## the reaction Ru(cymene)(chd)* → Ru(chd)* + cymene* on Ru(10-15) precovered with 5.9 CO per nm², 1.69 nm² cell, chd: 1,3-cyclohexadiene, cymene: p-cymene
RPBE//rev-vdW-DF2 results
remark: the barrier may be too high, as the path starts above the reactants' lowest state; any barrier to entering the layer is left out; only an estimate, as no saddle converged
energy of the activated complex relative to the reactant in the gas phase: 2.80 eV